Computed values

compound	symmetry	theory	remark	formation energy per atom [eV/atom]
monoclinic As2TaNbO8	Pm, monoclinic	DFT-PBEsol	-	-2.0
rhombohedral Pb7S4Se3	R3m, rhombohedral	DFT-PBEsol	-	-0.6
tetragonal ordered Li0.5Cs0.5Br	P4/mmm, tetragonal	AM05	doubtful: it includes the strain energy of another functional's geometry	-1.7
rhombohedral Hf3RuN4	R-3m, rhombohedral	DFT-PBE	-	-1.2